* SbHCl2 (space group Pnma): r²SCAN+D4 formation energy -0.63 eV/atom
* manganese(II) fluoride (MnF2) (space group Fd-3m): r²SCAN+U density 1.60 g/cm³; vs lab value: MnF2 (P42/mnm): density 3.98 g/cm³ (given as specific gravity)